{"compound": "Au4Ca3Sr", "space_group": "P4/mmm, No. 123", "system": "neutral Ca-site vacancy (site 1 of 3), 32-site supercell", "method": "DFT-r2SCAN", "mean outward relaxation of the nearest neighbours around the defect [Å]": 0.147, "largest displacement of a host atom [Å]": 0.231}
{"compound": "In4CuIr", "space_group": "Fmmm, No. 69", "system": "neutral In-site vacancy, 24-site supercell", "method": "DFT-r2SCAN", "mean outward relaxation of the nearest neighbours around the defect [Å]": -0.096, "largest displacement of a host atom [Å]": 0.645}
{"compound": "AlGa6N7", "space_group": "Cm, No. 8", "system": "neutral N-site vacancy (site 5 of 7), 28-site supercell", "method": "DFT-r2SCAN", "mean outward relaxation of the nearest neighbours around the defect [Å]": -0.058, "largest displacement of a host atom [Å]": 0.081}
{"compound": "Al3In5As8", "space_group": "Cm, No. 8", "system": "neutral As-site vacancy (site 3 of 8), 32-site supercell", "method": "DFT-r2SCAN", "mean outward relaxation of the nearest neighbours around the defect [Å]": -0.268, "largest displacement of a host atom [Å]": 0.542}